*CHCHC(O)CHCC → *CCHC(O)CHCC + *H over Rh(211) was studied in optB88-vdW//rev-vdW-DF2 (remark: the same calculation in rev-vdW-DF2 missed its lab check), where its barrier height from the adsorbed reactant to the transition state equals 0.66 eV.
Within optB88-vdW//rev-vdW-DF2, cyclo[C(CH<sub>2</sub>CH<sub>3</sub>)(SiI)CHCHCHCH]* → cyclo[C(CH<sub>2</sub>CH<sub>3</sub>)(Si)CHCHCHCH]* + I* on the Si-terminated (111) surface of NiSi<sub>2</sub> (remark: the same calculation in rev-vdW-DF2 missed its lab check) is found to have a barrier height from the adsorbed reactant to the transition state of 0.15 eV.
the reaction Hf(HI)N* → HfN* + HI* on Hf/N-terminated HfN(100) was studied in r2SCAN+rVV10//rev-vdW-DF2 (remark: the same calculation in rev-vdW-DF2 missed its lab check; the program warned about an electronic state; freeing the products takes more than this barrier; the saddle is mainly another motion than the bond's breaking; a reactant or product has no intact minimum), where its barrier height from the adsorbed reactant to the transition state equals 0.33 eV.
Within rev-vdW-DF2, dissociation of adsorbed N<sub>2</sub>H<sub>4</sub> into 2 adsorbed NH<sub>2</sub> on Ru(10-15) (remark: this method missed its lab check) is found to have a barrier height from the adsorbed reactant to the transition state of 0.30 eV and a transition-state energy relative to the gas-phase reactant of -1.74 eV.
the reaction SiClI2* → SiClI* + I* on Si-terminated PtSi(011) (axes b < a < c) was studied in rev-vdW-DF2 (remark: this method missed its lab check; a bond is so stretched that an adsorbate may be little more than its pieces; further bonds break past the saddle), where its barrier height from the adsorbed reactant to the transition state equals 0.04 eV.
the dissociation of SiI<sub>2</sub>CH<sub>3</sub>* into SiICH<sub>3</sub>* and I* on the Si-terminated TiSi(210) surface (lattice parameters b < c < a) was studied in r2SCAN+rVV10//rev-vdW-DF2 (remark: the same calculation in rev-vdW-DF2 missed its lab check), where its barrier height from the adsorbed reactant to the transition state equals 0.07 eV.
Within RPBE//rev-vdW-DF2, breakdown of CH<sub>3</sub>C(O)<sub>2</sub>CC(C)O already adsorbed on molybdenum (110) into CH<sub>3</sub>C(O)O* and CC(C)O* is found to have a barrier height from the adsorbed reactant to the transition state of 0.56 eV.
the reaction Al(CH3CH(CH2)CH3)Cl* → Al(CH3CH(CH2)CH3)* + Cl* on Al-terminated Al3Ti(110) was studied in r2SCAN+rVV10//rev-vdW-DF2 (remark: the same calculation in rev-vdW-DF2 missed its lab check; the top lies below the separated reactants or products), where its barrier height from the adsorbed reactant to the transition state equals 0.24 eV.
the elementary step Mo(H<sub>2</sub>O)(NH<sub>2</sub>)* → Mo(NH<sub>2</sub>)* + H<sub>2</sub>O* on the Mo/N termination of β-Mo<sub>2</sub>N(001) was studied in optB88-vdW//rev-vdW-DF2 (remark: the same calculation in rev-vdW-DF2 missed its lab check; the saddle is mainly another motion than the bond's breaking), where its barrier height from the adsorbed reactant to the transition state equals 0.74 eV.
Within optB88-vdW//rev-vdW-DF2, *NH<sub>2</sub>N → *NH<sub>2</sub> + *N over Ni(111) (remark: the same calculation in rev-vdW-DF2 missed its lab check) is found to have a barrier height from the adsorbed reactant to the transition state of 0.82 eV.
the dissociation of Co(CH<sub>3</sub>N(CH<sub>3</sub>)CH<sub>2</sub>CHN(CH<sub>3</sub>)CH<sub>3</sub>)* into Co* and CH<sub>3</sub>N(CH<sub>3</sub>)CH<sub>2</sub>CHN(CH<sub>3</sub>)CH<sub>3</sub>* on Si-terminated CoSi<sub>2</sub>(111) was studied in optB88-vdW//rev-vdW-DF2 (remark: the same calculation in rev-vdW-DF2 missed its lab check), where its barrier height from the adsorbed reactant to the transition state equals 0.86 eV.
cleavage of Ti(CH<sub>3</sub>)F<sub>3</sub>* into TiF<sub>3</sub>* and CH<sub>3</sub>* on γ-TiAl(110) terminated by Al was studied in optB88-vdW//rev-vdW-DF2 (remark: the same calculation in rev-vdW-DF2 missed its lab check), where its barrier height from the adsorbed reactant to the transition state equals 1.01 eV.
Within optB88-vdW//rev-vdW-DF2, the loss of one F atom from adsorbed PF<sub>2</sub> to the Al/Ni-terminated NiAl(110) surface, leaving PF* and F* (remark: the same calculation in rev-vdW-DF2 missed its lab check) is found to have a barrier height from the adsorbed reactant to the transition state of 0.08 eV.
*WO(OH) → *WO<sub>2</sub> + *H over W(110) was studied in rev-vdW-DF2 (remark: this method missed its lab check), where its barrier height from the adsorbed reactant to the transition state equals 0.68 eV.
CHCHC(ads) → CHC(ads) + CH(ads) on mixed-terminated (Co/Si) CoSi(100) was studied in RPBE//rev-vdW-DF2, where its barrier height from the adsorbed reactant to the transition state equals 1.80 eV.
H–Si bond cleavage in adsorbed SiH, leaving H* and Si*, on tetragonal MoSi<sub>2</sub>(112) with Si termination was studied in r2SCAN+rVV10//rev-vdW-DF2 (remark: the same calculation in rev-vdW-DF2 missed its lab check; the surface itself rearranges; the saddle is mainly another motion than the bond's breaking), where its barrier height from the adsorbed reactant to the transition state equals 0.53 eV.
Within optB88-vdW//rev-vdW-DF2, the dissociation of adsorbed SiICH<sub>3</sub> into adsorbed CH<sub>3</sub> and SiI on the Si-terminated C54 TiSi<sub>2</sub>(111) surface (remark: the same calculation in rev-vdW-DF2 missed its lab check) is found to have a barrier height from the adsorbed reactant to the transition state of 1.33 eV.
the ring-opening step cyclo[CCHCHCHCHCH]* → CHCHCHCHCHC* on N/Ti-terminated TiN(100) was studied in RPBE//rev-vdW-DF2, where its barrier height from the adsorbed reactant to the transition state equals 2.97 eV.
Within rev-vdW-DF2, the loss of one H atom from adsorbed SiH<sub>4</sub> to the Ni/Si-terminated NiSi(111) surface, leaving SiH<sub>3</sub>* and H* (remark: this method missed its lab check; the saddle is mainly another motion than the bond's breaking) is found to have a barrier height from the adsorbed reactant to the transition state of 0.20 eV and a transition-state energy relative to the gas-phase reactant of -0.07 eV.
Within optB88-vdW//rev-vdW-DF2, cyclo[CH<sub>2</sub>CH<sub>2</sub>CH<sub>2</sub>CH<sub>2</sub>CH]* + * → cyclo[CH<sub>2</sub>CH<sub>2</sub>CH<sub>2</sub>CHCH]* + H* over Co(0001) (remark: the same calculation in rev-vdW-DF2 missed its lab check) is found to have a barrier height from the adsorbed reactant to the transition state of 0.17 eV.
Within rev-vdW-DF2, the reaction cyclo[CH(Si)CHCHCHCH]* → (Cp)* + Si* on Ru/Si-terminated CsCl-type RuSi(110) (remark: this method missed its lab check) is found to have a barrier height from the adsorbed reactant to the transition state of 0.51 eV.
Within r2SCAN+rVV10//rev-vdW-DF2, the reaction AlH2(N(CH3)3)* → AlH2* + N(CH3)3* on Al-terminated θ-CuAl2(001) (remark: the same calculation in rev-vdW-DF2 missed its lab check) is found to have a barrier height from the adsorbed reactant to the transition state of 0.87 eV.
Within rev-vdW-DF2, H scission step SiH<sub>2</sub>OC(CH<sub>3</sub>)(CHC(CH<sub>3</sub>)(O))* → SiHOC(CH<sub>3</sub>)(CHC(CH<sub>3</sub>)(O))* + H* on the (111) facet of Cu (remark: this method missed its lab check) is found to have a barrier height from the adsorbed reactant to the transition state of 0.31 eV.
dissociation of adsorbed SiH<sub>4</sub> into SiH<sub>3</sub>* and H* on Si-terminated t-WSi<sub>2</sub>(112) (tetragonal) was studied in optB88-vdW//rev-vdW-DF2 (remark: the same calculation in rev-vdW-DF2 missed its lab check), where its barrier height from the adsorbed reactant to the transition state equals 0.55 eV and its transition-state energy relative to the gas-phase reactant equals 0.27 eV.